TiI4(ads) → TiI3(ads) + I(ads) on C54-TiSi2(131) (Si/Ti termination, a < b < c) | harmonic transition-state theory on rev-vdW-DF2 (remark: this method missed its lab check on barriers; the saddle has no imaginary mode on a rigid slab; it probably has a faster way to split) | log10 of the forward rate constant in s⁻¹ (200 °C): 12.2 | log10 of the forward rate constant in s⁻¹ (300 °C): 12.2 | log10 of the forward rate constant in s⁻¹ (400 °C): 12.3 | log10 of the backward rate constant in s⁻¹ (300 °C, per site at unit coverages): 6.9 | log10 of the reaction probability per collision from the gas (300 °C): 0.0
gaseous GeH(OMe)3, name: trimethoxygermane | ωB97M-V//ωB97X-D3(BJ) | change in the cation's energy on relaxing from the neutral's geometry: -0.69 eV
dissociation step *cyclo[C(CH2CH3)(SiH)CHCHCHCH] → *C5H4Et + *SiH on RuSi(110) (CsCl prototype, Ru/Si-terminated) | r2SCAN+rVV10//rev-vdW-DF2 (remark: not checked against measurements) | reaction energy (each species adsorbed separately): 0.25 eV
the third transition state in the aqueous cleavage of the Si-O bond of SiF3-OPO(OH)2 (a cluster model of phosphosilicate glass) by water (helped by H3PO4), 3 further explicit waters, etchant at 1 mol/L, associative path; at this point: Si-O breaks | B3LYP-D4/C-PCM | Si-O distance (bond to the leaving group): 2.508 Å | magnitude of the imaginary frequency: 62 cm-1
Mg-substituted rutile TiO2 (8-f.u. supercell, 1 Mg_Ti, 1 oxygen vacancy), fully strained (110) epilayer on MoO2, lowest-energy configuration sampled, SG P1, axes as in ideal rutile, a ≤ b | PBEsol on r2SCAN+rVV10 geometries (remark: not checked against measurements; for one orientation of the dopants) | mean Born effective charge of Mg along a: 2.28 e | mean Born effective charge of Mg along b: 2.33 e | mean Born effective charge of Mg along c: 2.41 e | mean Born effective charge of Ti along a: 4.96 e | mean Born effective charge of Ti along b: 4.94 e | mean Born effective charge of Ti along c: 6.29 e
polar Pca2₁ HfO2 containing Ba on 6.25% of cation sites together with compensating O-site vacancies on 3.12% of O sites, one Hf30Ba2O62 quasi-random supercell as a single-domain (001) film, equibiaxial strain of 0%, Voigt axes set with 1 on the long axis and 3 on the polarization vector counted from the fluorite structure | r2SCAN (remark: not checked against measurements) | elastic constant C44: 90 GPa | elastic constant C55: 76 GPa | elastic constant C66: 105 GPa
splitting of chemisorbed SiF3 into adsorbed SiF2 and a fluorine adatom on Si-terminated Mo3Si(110) | r2SCAN+rVV10//rev-vdW-DF2 (remark: the same calculation in rev-vdW-DF2 missed its lab check) | activation barrier from the adsorbed reactant: 0.52 eV
α-Al2O3 (R-3c), N on O's site next to a vacancy of Al, charge -3, spin 1/2, about C1 symmetry, nucleus: Al with 6 O at 1.91 to 1.92 Å, part of the defect, 3.71 Å from the atom with the most spin | PBEsol on HSE06 geometries | quadrupole coupling eQVzz/h of ²⁷Al: 3.78 MHz | net spin on the atom (in its Voronoi cell): 0.000 electrons
a-Si2N2O, reaction Si-O + NH3 → Si-NH2 + H-O of one molecule with one Si-O bond, one site picked for a low-lying TS, d(Si–O) = 1.63 Å, ∠Si–O–Si = 122°, attacked Si bound to 3 O + 1 N, leaving O to 2 Si | transition-state theory on r2SCAN+rVV10 (remark: not checked against measurements; a learned potential made the glass; the attacked bond doesn't fully break; no tunnelling or back reaction) | log10 of the prefactor in s⁻¹ (including the zero-point term, 25 °C): 15.2 | log10 of the rate constant in s⁻¹ (once the molecule is beside the bond, 400 °C): 3.1 | log10 of the rate per bond in s⁻¹ (in equilibrium with the gas at 1 bar, 400 °C): 1.7 | log10 of the prefactor in s⁻¹ (including the zero-point term, 400 °C): 14.0 | log10 of the rate constant in s⁻¹ (once the molecule is beside the bond, 900 °C): 7.4 | log10 of the rate per bond in s⁻¹ (in equilibrium with the gas at 1 bar, 900 °C): 3.2
fluorine interstitial defect in a-In-Zn-O, In/Zn = 1/3, site where it relaxes to a fluoride ion in the -1 charge state, d(F–Zn) = 2.03, 2.09, 2.26 Å, E_F = E_C, μ_F = ½E(F2) | DD-PBE0 (remark: a learned potential made the glass; not checked against measurements; one site in one model) | formation energy (charge -1): -3.34 eV
reaction CCN* → CN* + C* on the Si-terminated tetragonal WSi2(112) surface | r2SCAN+rVV10//rev-vdW-DF2 (remark: the same calculation in rev-vdW-DF2 missed its lab check) | activation barrier from the adsorbed reactant: 1.87 eV
gaseous CH2FBr, name: bromofluoromethane | ωB97X-D3(BJ) | H-C-H angle: 113 degrees
amorphous InGaZnO4 of low density (5.24 g/cm³), Ga atom (neighbours O at 1.82, 1.88 and 1.89 Å; H at 1.63 Å; nearest metal Zn at 3.16 Å; 1.63 Å from the defect) at an O vacancy holding one H (charge +1; as H on metal; the missing O was bonded to 2 Ga and 1 Zn; nearest metals Ga at 1.7 Å, Zn at 1.8 Å, Ga at 2.8 Å, Zn at 3.4 Å and Ga at 3.7 Å) | r2SCAN ΔSCF (remark: not checked against measurements; a learned potential made the glass; the structure isn't a minimum in HSE06; includes a lasting rearrangement of the glass; without the cell's charged background, about 0.2 eV higher per unit of positive charge) | core-level Ga 2p binding-energy shift (relative to its element's mean in the defect-free film): 0.19 eV
tetragonal rutile tin(IV) oxide, substitutional Y on the Sn site, -1 charge state, excluding phonon scattering by free carriers, isotropic average | PBEsol (partly with r2SCAN force constants) + T-matrix and Boltzmann transport (remark: the same calculation in r2SCAN missed its lab check on dopants that give free carriers; the defect's scattering is probably a little low) | lattice thermal conductivity at 300 K (1e17 defects/cm³): 38.4 W/(m K) | lattice thermal conductivity at 300 K (1e18 defects/cm³): 38.3 W/(m K) | lattice thermal conductivity at 300 K (1e19 defects/cm³): 37.6 W/(m K) | lattice thermal conductivity at 300 K (1e20 defects/cm³): 33.1 W/(m K) | lattice thermal conductivity at 300 K (1e21 defects/cm³): 20.0 W/(m K)
aqueous Si–Si hydrolysis of the silicon model cluster Si(SiH3)(OH)2–SiH3, 3 additional explicit water molecules, pure water, direct pathway without an adduct | ωB97M-V/SMD//B3LYP-D4 (remark: this method missed its lab check) | electronic energy of the reactant complex relative to the separated reactants: -38.3 kJ/mol | electronic energy of the first transition state relative to the separated reactants (Si-O forms, Si-Si breaks and H transfer): 34.8 kJ/mol | electronic energy of the intermediate relative to the separated reactants (with the bond broken and a new group on the center): 29.2 kJ/mol | electronic energy of the second transition state relative to the separated reactants (H transfer): 38.3 kJ/mol | electronic energy of the product complex relative to the separated reactants: -141.0 kJ/mol
intact O2 molecule in the interstitial space of amorphous In–Ga–Zn oxide (In/Ga/Zn = 3/1/2), site next to a void, relaxing at q = 0 to triplet O2 with no O–metal bonds, Fermi level at the CBM, referenced to gas-phase O2 | HSE06 (remark: a learned potential made the glass; not checked against measurements, and a related check on crystals missed; without dispersion; one site in one model; includes a lasting rearrangement of the glass) | formation energy (charge -1): 0.51 eV | formation energy (charge -2): 0.26 eV
elementary step CH3CH(CH)NC(CH3)O* + O* → CH3CH(C)NC(CH3)O* + OH* on Co(0001) | optB88-vdW//rev-vdW-DF2 (remark: the same calculation in rev-vdW-DF2 missed its lab check) | activation barrier from the separately adsorbed reactants: 1.23 eV
CH2CH2CH2C* on Ir(111) | rev-vdW-DF2 | shortest bond from adsorbate C to surface Ir: 2.02 Å | longest C-C bond length within the adsorbate: 1.55 Å
rutile titanium(IV) oxide, O monovacancy, charge 0, spin 1, about C1 symmetry, nucleus: O with 3 Ti at 1.88 to 2.03 Å, 2.03 Å from the atom with the most spin | DD-PBE0 on HSE06 geometries | isotropic ¹⁷O hyperfine coupling a: 2.64 MHz | axial ¹⁷O hyperfine coupling b (A∥ = a + 2b): -1.23 MHz | net spin on the atom (in its Voronoi cell): 0.012 electrons
gaseous SiI(NMe2)3⁻, doublet, anion of: tris(dimethylamino)iodosilane | ωB97X-D3(BJ) (remark: the ion is at best metastable) | Si-I distance: 3.269 Å | shortest Si-N distance (center to ligand): 1.755 Å | longest Si-N distance (center to ligand): 1.761 Å | smallest I-Si-N angle: 89 degrees | largest I-Si-N angle: 142 degrees | smallest N-Si-N angle: 101 degrees
a free-standing (001) film of 2 cation layers cut from polar orthorhombic (Pca21) Hf0.5Zr0.5O2, polar axis c, Hf and Zr in alternate planes, with 1 × (OH⁻ added on the positive face and H⁺ added on the negative face) per 26 Å² cell | r2SCAN on r2SCAN+rVV10 geometries (remark: not checked against measurements; it may have no barrier to the lower form; only metastable) | surface energy (mean of both faces, relative to the crystal and free H2O at 0 K): 1.16 J/m2 | energy relative to the bulk monoclinic (P21/c) phase and free H2O at 0 K: 1014.5 meV per cation
2H-MoS2 (P63/mmc) with Re on 12.5% of the Mo sites (2.3×10²¹ cm⁻³), bulk layered crystal, periodic array of neutral dopants, at the undoped r2SCAN+rVV10 lattice, no spin-orbit coupling | HSE06 on r2SCAN+rVV10 geometries (remark: this method missed its lab check) | optical effective mass along c (undoped host with as many electrons in rigid bands): 1.24 m_e | optical effective mass perpendicular to c (undoped host with as many electrons in rigid bands): 0.636 m_e
alpha-cristobalite SiO2 (101) surface, single silanol coverage 4.9 /nm², reaction O-WF5* + ZnEt2 → O-WEtF4* + ZnEtF (ligand swap with a co-reactant; following O-H* + WF6 → O-WF5* + HF; the grafted W is bonded to one O of the surface), slab model with a 1.63 nm² lateral cell | rev-vdW-DF2//r2SCAN+rVV10 (remark: not checked against measurements; a higher saddle may lie on the way) | activation barrier (from the adsorbed state): 0.63 eV | transition-state energy (relative to the separated reactants): 0.07 eV | reverse barrier (from the adsorbed products): 0.85 eV | overall barrier (largest rise from any state to a later one, desorption included): 1.23 eV
elemental silicon-I, pair made of substitutional Ga and a C interstitial defect, charge -1, Cs symmetry, local vibrational mode: the 2nd highest of 3 | RPBE at r2SCAN's lattice | harmonic wavenumber (64-site cell, one k-point): 745 cm-1
La on Si's site in a stack of amorphous SiO2 between Mo(110) electrodes with 1.8 more O per nm², 3.9 Å from the electrode's outer plane at interface 1, in the amorphous SiO2, at a site bonded to 4 O, 8.9×10¹³ per cm² | r2SCAN (remark: one site in one model; the defect moves or rebonds away from this site; includes a wider rearrangement of the stack; only its sign was checked against measurements) | shift of the electron barrier (positive if the effective work function rises): 0.52 eV
AlN(0001) with a mixed 3:1 NH2:NH3 termination, one group on every top Al atom, trichloro(cyclopentadienyl)hafnium adsorbed, 1.00 nm² of surface per supercell | r2SCAN+rVV10 (remark: not checked against measurements; the polar slab has an unscreened field) | molecular adsorption energy (negative if bound): -0.65 eV
SiCl2 + NH3 dissociation channel of the isolated SiCl2(NH3) molecule | r2SCAN-D4//ωB97X-D3(BJ) (remark: not checked against measurements) | bond dissociation energy at 0 K: 0.91 eV
GaAs (F-43m), under a constant hydrostatic pressure of 8 GPa, in tension along [111], other stresses relaxed, stress and strain counted from the hydrostatic state | r2SCAN | distance between the Ga-As neighbours that the load stretches most (at 0% tensile strain): 2.383 Å | distance between the Ga-As neighbours that the load stretches most (at 1% tensile strain): 2.393 Å | distance between the Ga-As neighbours that the load stretches most (at 2.5% tensile strain): 2.411 Å | distance between the Ga-As neighbours that the load stretches most (at 5% tensile strain): 2.445 Å | distance between the Ga-As neighbours that the load stretches most (at 7.5% tensile strain): 2.482 Å | distance between the Ga-As neighbours that the load stretches most (at 10% tensile strain): 2.527 Å
4H-carborundum, substitutional Zr on the C site, 4H polytype, C k site, charge state +2, Zr relaxed off-site, free-carrier scattering neglected, directionally averaged | PBEsol (partly with r2SCAN force constants) + T-matrix and Boltzmann transport (remark: the same calculation in r2SCAN missed its lab check on dopants that give free carriers; the defect's scattering is probably a little low; from a small supercell, whose images affect the defect strongly) | lattice thermal conductivity at 300 K (1e17 defects/cm³): 421 W/(m K) | lattice thermal conductivity at 300 K (1e18 defects/cm³): 392 W/(m K) | lattice thermal conductivity at 300 K (1e19 defects/cm³): 266 W/(m K) | lattice thermal conductivity at 300 K (1e20 defects/cm³): 109 W/(m K)
Nb_W point defect in suspended monolayer 2H-WTe2 | HSE06 | most stable charge with Fermi level in mid gap: -1 e | highest stable charge: 0.00 e | lowest stable charge: -1 e
gaseous CH3CH(CH3)NCCHNC(CH3)CH3, 10 Pa in N2 carrier gas at 100 Pa | unimolecular rate theory on CCSD(T)//PBE0-D3(BJ) (remark: the same calculation in ωB97M-V missed its lab check on main-group rates; faster routes may be missing) | log10 of an upper bound on the total one-step unimolecular decomposition rate in s⁻¹ (100 °C): -5.2 | log10 of an upper bound on the total one-step unimolecular decomposition rate in s⁻¹ (200 °C): 0.3 | log10 of an upper bound on the total one-step unimolecular decomposition rate in s⁻¹ (300 °C): 3.7 | log10 of an upper bound on the total one-step unimolecular decomposition rate in s⁻¹ (400 °C): 5.7 | temperature at which an upper bound on the total one-step unimolecular decomposition rate reaches 0.01 s⁻¹: 150 °C
vacancy-compensated, anion-doped Pca2₁ ZrO2 with N on 3.12% of anion sites and 1.56% of O sites empty, stress-free Zr32O61N2 supercell, uniform ferroelectric switching through the tetragonal phase | r2SCAN (remark: not checked against measurements) | switching barrier: 32.3 meV per formula unit | energy of the reversed state relative to the start, with the dopants left in place: 11.4 meV per formula unit | spontaneous polarization (half the charge switched along c): 47.3 μC/cm²